Calculated properties

V₄AlC₂P (No. 187), B on the C site, 1 out of 8 | SCAN+rVV10 | density of states within about 0.4 eV of the Fermi level 0.452 states/eV per atom
Mn₂AlCoC₄ (No. 5) | r2SCAN meta-GGA | density of states within about 0.4 eV of the Fermi level 0.499 states/eV per atom | spin polarisation near the Fermi level -10.52 % | largest spin moment on one atom 2.101 μB
Co₃Si (No. 194), Mo on the Co site, 1 out of 18 | HSE06 hybrid DFT | density of states within about 0.4 eV of the Fermi level 0.468 states/eV per atom
Cu2Al3 (P-3m1), Rh substituting for Cu, 1 in 18 | r2SCAN meta-GGA | density of states within about 0.4 eV of the Fermi level 0.223 states/eV per atom
MnFe11Pt2Pd2 (Amm2), neutral Fe vacancy (site 5 of 7), 32-atom cell | r2SCAN meta-GGA | density of states within about 0.4 eV of the Fermi level 0.714 states/eV per atom | spin polarisation near the Fermi level -61.42 % | net spin moment of the cell 71.2 μB | largest spin moment on one atom 3.776 μB
ScHfPd4Ga2 (P-6m2), Zr substituting for Hf, 1 in 4 | HSE06 hybrid DFT | density of states within about 0.4 eV of the Fermi level 0.452 states/eV per atom
Sr₂AgGa₃Ge₄ (No. 115), neutral Ag-on-Ga antisite (5-fold site), periodic cell with 30 atoms | DFT (PBEsol) | density of states within about 0.4 eV of the Fermi level 0.329 states/eV per atom
K₃Ag₂F₇ (No. 68), neutral K vacancy (9-fold site), periodic cell with 24 atoms | vdW-DF-cx | density of states within about 0.4 eV of the Fermi level 0.239 states/eV per atom